| Crystal | Space group | Functional | Result |
|---|---|---|---|
| KPb<sub>3</sub>SbTe<sub>5</sub> | C2/m, no. 12 | r²SCAN, of the electrons alone | Δn 0.767; refractive index (RI) 4.181 |
| Ba2CdO3 | Immm | r2SCAN | V/N 18.8 Å3/atom |
| MoRe<sub>2</sub>Tc<sub>3</sub> | P-62m, no. 189 | r2SCAN | V/N 14.6 Å3/atom |
| PbSb<sub>2</sub>Te<sub>4</sub> | R-3m, no. 166 | r2SCAN | high-frequency relative permittivity 31.59 |